Computed values

DFT-r2SCAN predicts that Ti4Zn5Al2 (P2/m) has a d ln M/d ln V of 1.41 and an inverse volume compressibility of 106 GPa.
DFT-r2SCAN predicts that Al2 As1 Ni9 (P4/mmm, tetragonal) has a d ln M/d ln V of 2.13 and an inverse volume compressibility of 203 GPa.
DFT-r2SCAN gives Ba5 Ca2 Nb3 O15 (I4/m, tetragonal) a d ln M/d ln V of 0.32 and an inverse volume compressibility of 113 GPa.
DFT-r2SCAN predicts that Fe2CuAl3 (P4/mmm) has a d ln M/d ln V of 2.72 and an inverse volume compressibility of 127 GPa.
DFT-r2SCAN gives Co1 Fe1 V6 (Pm$\bar{3}$, cubic) a d ln M/d ln V of 6.78 and an inverse volume compressibility of 204 GPa.
r2SCAN+U gives ZnFe2(AsO4)2(OH)2 (P21/c) a d ln M/d ln V of 0.06 and an inverse volume compressibility of 97.6 GPa.
DFT-r2SCAN gives Al5 V4 (C2/m, monoclinic) a d ln M/d ln V of 2.05 and an inverse volume compressibility of 117 GPa.
DFT-r2SCAN gives NbFe3Al2 (C2/m) a d ln M/d ln V of 2.53 and an inverse volume compressibility of 123 GPa.
r2SCAN+rVV10 gives TiVBi (I4/mmm) a d ln M/d ln V of 1.42 and an inverse volume compressibility of 46.5 GPa.
r2SCAN+U gives Fe5 O24 P6 Te1 (P1, triclinic) a d ln M/d ln V of 0.00 and an inverse volume compressibility of 110 GPa.
DFT-r2SCAN predicts that V6GaP (Pm-3) has a d ln M/d ln V of 0.04 and an inverse volume compressibility of 200 GPa.
DFT-r2SCAN predicts that Cu1 Ni3 (I4/mmm, tetragonal) has a d ln M/d ln V of 0.99 and an inverse volume compressibility of 205 GPa.
DFT-r2SCAN predicts that Ce1 Ni5 (P6/mmm, hexagonal) has a d ln M/d ln V of 3.10 and an inverse volume compressibility of 161 GPa.
DFT-r2SCAN predicts that LaMgMnSi2 (I-4m2) has a d ln M/d ln V of 0.52 and an inverse volume compressibility of 78.6 GPa.
DFT-r2SCAN predicts that Cr1 Mn3 Sc2 (C2, monoclinic) has a d ln M/d ln V of 0.88 and an inverse volume compressibility of 62.8 GPa.
DFT-r2SCAN gives CoPt3Ge4 (Pm) a d ln M/d ln V of 4.13 and an inverse volume compressibility of 151 GPa.